Simulation summary

[r2SCAN meta-GGA] amorphous Ga-Zn-O with Ga:Zn = 1:1, Zn atom (bonded to 4 O; 3.43 Å from the defect) at interstitial H (charge +1; as a hydroxyl; nearest metals Zn at 2.2 Å, Ga at 2.3 Å, Zn at 2.4 Å, Zn at 2.6 Å and Ga at 2.6 Å) (remark: such values missed their lab check; a learned potential made the glass): ⁶⁷Zn quadrupolar coupling constant C_Q = -18.5 MHz, EFG asymmetry parameter η = 0.02
[harmonic transition-state theory on r²SCAN+rVV10//rev-vdW-DF2] (CH3)3CNH2* dissociation to CH3C(CH2)(CH3)NH2* + H* on CH2CHCH2/Rh(111) with 3.0 CH2CHCH2 species/nm², A = 1.01 nm² (remark: the same calculation in rev-vdW-DF2 missed its lab check on clean surfaces' barriers; the layer rearranges into a higher form than its reference, and a lower one may exist; the slab's lower magnetic state isn't used; may be too fast, as any rise to the separated fragments isn't counted): base-10 logarithm of the forward reaction rate constant in s⁻¹ at 200 °C = 4.6, base-10 logarithm of the forward reaction rate constant in s⁻¹ at 300 °C = 6.0, base-10 logarithm of the forward reaction rate constant in s⁻¹ at 400 °C = 6.9
[DFT (PBEsol)] OH-terminated Si(111) (one OH per surface Si atom), band of the bend of OH bonded to Si (mixed with the motion of the slab's own bonds; Si-O stretch of OH bonded to Si; 8 modes per cell) at the reacting site before the step O-H* + HfCl4 → O-HfCl3* + HCl, simulation cell of 1.2 nm² (remark: not checked against measurements; an idealized termination): surface-normal component of the infrared intensity per cell = 240 km/mol
[HSE06 hybrid DFT] As vacancy near the As-terminated In0.5Ga0.5As(001)/Al2O3 interface, 6.8 Å from interface 1 toward the In0.5Ga0.5As bulk, top As-terminated (001) In0.5Ga0.5As/Al2O3 boundary, bonds to 2 Ga + 2 In (remark: one site in one model; shallow levels aren't counted): charge state stable throughout the band gap of In0.5Ga0.5As = 1 e
[optB86b-vdW on r²SCAN geometries] NbC (niobium monocarbide) (space group Fm-3m), Ga solute, Δμ_i ≤ 0 and vacancy E_f ≥ 0 as the only bounds on the rich limits, no limits from other compounds (remark: not checked against measurements; this route is in doubt): equilibrium interstitial diffusion activation energy Q in the Nb-rich limit, measured from its lowest-energy site = 7.34 eV, equilibrium interstitial diffusion activation energy Q in the C-rich limit, measured from its lowest-energy site = 7.46 eV
[LAK on r²SCAN geometries] non-crystalline In–Ga–Zn oxide with [In]:[Ga]:[Zn] = 5:1:3, In atom (bonded to 6 O; 2.88 Å from the defect) at an O vacancy holding two H (charge +2; as one H on metal and a hydroxyl; the missing O was bonded to 2 In and 2 Zn; nearest metals In at 1.9 Å, Zn at 2.1 Å, Zn at 2.2 Å, In at 2.6 Å and Zn at 3.7 Å) (remark: such values missed their lab check, which had only other elements; a learned potential made the glass; the sign means little, as η is near 1): quadrupole coupling constant C_Q of ¹¹⁵In = -163 MHz
[r²SCAN on r²SCAN+rVV10 geometries] hydroxylated α-Al2O3 (0001) facet with bridge-bonded OH at a surface concentration of 15.3/nm², adsorbed product of the step O-AlMe2* + O → O-AlMe(CH2)* + OH (earlier: AlMe3 monomer binds at O-H and loses Me as CH4), surface coverage 0.73 nm⁻² (remark: the product may have lower forms): ΔE_vac (adsorbate-covered minus adsorbate-free surface) = 0.56 eV
[r²SCAN on HSE06 geometries] ordered Hf0.5Zr0.5O2 (space group Pc), S substitutional on O, polar orthorhombic phase, Hf and Zr in alternate (001) planes, charge +1, spin 1/2, on the O site with 2 Hf and 1 Zr at a mean 2.11 Å, about C1 symmetry, nucleus: O with 2 Zr at 2.14 to 2.28 Å and 2 Hf at 2.15 to 2.30 Å, 2.75 Å from the atom with the most spin (remark: this charge is never the stable one; in a test radical the isotropic part was over 25% off the all-electron value): isotropic ¹⁷O HFCC = -18.5 MHz, anisotropic ¹⁷O hyperfine coupling constant b (A∥ = a + 2b) = -9.85 MHz
[r²SCAN on r²SCAN+rVV10 geometries] monoclinic HfO2(001) hydroxylated to 7.6 bridged OH groups/nm², surface O atom (bonded to 2 Hf, and to Ta of the adsorbate; 0.6 Å below the adsorbate-free surface's top heavy atom; one of 2 alike) beside the adsorbed product of the step O-H* + Ta(NtBu)(NEt2)3 → O-Ta(NtBu)(NEt2)2* + HNEt2, surface coverage 0.95 nm⁻² (remark: the product may have lower forms): Bader atomic charge q(O) in the electronic ground state = -1.32 e, Bader atomic charge q(O) in the core-hole final state, hole charge counted = -0.80 e, spread of initial-state O 1s binding-energy shifts over like sites (maximum minus minimum) = 0.14 eV
[PBEsol on HSE06 geometries] tetragonal STO, W substitutional on Ti, charge +1, spin 1/2, about C1 symmetry, nucleus: Ti with 6 O at 1.88 to 2.02 Å, 3.92 Å from the atom with the most spin (remark: hardly checked against measurements for such a metal; some of the distortion may be the host's own; the orbital term is left out, and may be large): axial component of the ⁴⁷Ti hyperfine tensor, (A∥ − a_iso)/2 = 1.53 MHz
[DFT (PBEsol)] polar orthorhombic (Pca21) HfO2 with Sc on 6.25% of the cation sites and P on 6.25% of the cation sites, no applied stress, one quasirandom Hf28Sc2P2O64 supercell, single-domain homogeneous reversal, Pbcm-mediated, O crossing from one side of the cation planes to the other (remark: the same calculation in r2SCAN+rVV10 missed its lab check; real films switch at far lower fields): theoretical intrinsic coercivity from the steepest slope of the polarization-reversal path, forward = 29.4 MV/cm, intrinsic coercive field from the maximum slope of the switching path, backward = 41.3 MV/cm
[HSE06 on r²SCAN geometries] amorphous In-Zn oxide (In:Zn = 2:1), O atom (bonded to 2 In and 1 Zn; 2.89 Å from the defect) at an O vacancy holding one H (charge +1; as H on metal; the missing O was bonded to 4 In; nearest metals In at 1.9 Å, In at 2.4 Å, In at 2.4 Å, In at 2.8 Å and Zn at 3.5 Å) (remark: such values missed their lab check; a learned potential made the glass): nuclear quadrupole coupling constant C_Q of ¹⁷O = 5.59 MHz
[r²SCAN on HSE06 geometries] alpha-quartz silica, Hf substitutional on Si neighboring a Hf substitutional on Si, charge -1, spin 1/2, about C1 symmetry, nucleus: Hf with 4 O at 1.95 to 1.98 Å, part of the defect and with the most spin: site spin magnetisation (Voronoi-cell integration) = 0.388 electrons
[r²SCAN+rVV10 with HSE06 band edges] stibnite Sb2S3 (space group Pnma), interstitial Mg, in the growth that favours it most, with chemical potentials relative to the elements of -2.87 eV for Mg (remark: a lower state may be missing; not checked against measurements): defect formation energy ΔH_D,q (q = +2, E_F = E_V) = -0.74 eV, defect formation energy ΔH_D,q (q = +1, E_F = E_V) = 0.95 eV, defect formation energy ΔH_D,q (q = 0, E_F = E_V) = 1.93 eV, E_form (E_F at midgap) = 1.08 eV
[DD-r²SCAN] zinc-blende SiGe (space group F-43m), B on Ge's site next to a vacancy of Ge, an ordered alloy, net spin 0 μB at charge -1 and 1 μB at charge -2, in a metastable form at charge -1 (remark: the same atoms are lower as another defect; the spin is unsure; the pair isn't bound at some charges; other motions may carry the capture; such barriers missed their lab check, and real ones can be far lower): Marcus barrier for conduction-band electron capture by the -1 charge state = 0.19 eV, Marcus-theory energy barrier to hole capture, initial charge -2 = 0.30 eV
[HSE06 (partly with r²SCAN force constants) + T-matrix and Boltzmann transport] β-gallium(III) oxide, Ir substitutional on Ga, octahedral Ga position, charge q = 0, defect density 1e20 cm⁻³, isotropic average (remark: the same calculation in r2SCAN missed its lab check): phonon thermal conductivity at 200 K = 23.6 W/mK, phonon thermal conductivity at 400 K = 10.9 W/mK, phonon thermal conductivity at 600 K = 7.24 W/mK
[PBEsol ΔSCF on r²SCAN+rVV10 geometries] bare NiSi(010), in the setting Pnma, whose b is the shortest axis, C atom (bonded to N and 3 C) of intact adsorbed tBuNH2, coverage 0.89 per nm² (remark: its lab check passed, but had no case like this; the thin slab distorts; the surface is metastable, as it has a lower form; the hole is probably overscreened in this small cell): binding energy of the C 1s photoemission line (zero at the Fermi level, calibrated using one measured line) = 287.03 eV
[PBE0-D3(BJ)//ωB97X-D3(BJ)] gas-phase dissociative electron attachment e⁻ + VCl3(OtBu) → VCl2(OtBu)⁻ + Cl (remark: not checked against measurements): 0 K thermochemical threshold energy = 1.14 eV
[harmonic transition-state theory on RPBE//rev-vdW-DF2] the reaction Hf(NH3)Cl4* → HfCl4* + NH3* on Hf/N-terminated HfN(100) (remark: no saddle was found on the path): base-10 logarithm of the forward reaction rate constant in s⁻¹ at 200 °C = 8.4, base-10 logarithm of the forward reaction rate constant in s⁻¹ at 300 °C = 9.9, base-10 logarithm of the forward reaction rate constant in s⁻¹ at 400 °C = 11.0, log10 k_b (s⁻¹ per site, unit coverages) at 300 °C = 11.3
[ωB97M-V/SMD//B3LYP-D4 with no outer waters] [Fe(C10H12N2O8)(OH)]²⁻ anion in water, distorted pentagonal bipyramidal, sextet, ligand bound by 2 amine N and 4 carboxyl O; ligand, in any protonation state: ethylenediaminetetraacetate: smallest Wiberg bond index for carboxy O atoms bound to Fe = 0.19, greatest Wiberg BO of any Fe–O(carboxy) bond = 0.29, Wiberg index of the iron–amine nitrogen bond = 0.16, iron–hydroxo Wiberg bond order (WBO) = 0.49
[rev-vdW-DF2] SiH3N(CH3)2 on CH2CHCH2-covered, Si-terminated NiSi2(111) (CH2CHCH2 coverage 5.2 nm⁻²), A = 1.15 nm² (remark: the surface itself rearranges; the layer has a lower arrangement that the search missed; the search may have missed a lower arrangement of the layer): d_C–N of the adsorbed species = 1.46 Å, d_N–Si of the adsorbed species = 1.74 Å, longest Si-H bond length in the adsorbate = 1.50 Å
[PBEsol on r²SCAN geometries] V2AlC (vanadium aluminum carbide) (space group P63/mmc), migration of the Na interstitial (remark: not checked against measurements): E_m in the (001) plane = 0.14 eV, upper bound on the migration barrier for three-dimensional diffusion = 5.87 eV, transition-state solution energy of Na, highest saddle, vs. elemental bulk Na = 6.44 eV
[rev-vdW-DF2] hydroxylated (0001) face of La2O3 in the hexagonal phase with an areal density of 10.0 OH per nm², band of the Hf-Cl stretch of Cl bonded to Hf (one mode per cell) at the reacting site after the step O-H* + O-HfCl3* → (O)2HfCl2* + HCl (earlier: HfCl4 binds at O-H and loses Cl as HCl), simulation cell of 1.2 nm² (remark: one of several forms of this termination; the product may have lower forms): bond length averaged over the stretching bonds = 2.427 Å
[HSE06 hybrid DFT] O vacancy near the interface of Al2O3/SiO2 on the (001) surface of Si, interface 4 between the lower (001) face of Si and amorphous SiO2, 2.6 Å into the SiO2, 2 Si nearest neighbours (remark: one site in one model; the defect moves or rebonds away from this site): net spin moment, q = +1 = 1 μB, shortest distance between Si atoms on opposite sides of the vacancy, charge state +1 = 3.89 Å, max. Hirshfeld spin per atom (Si, q = +1) = 0.56 μB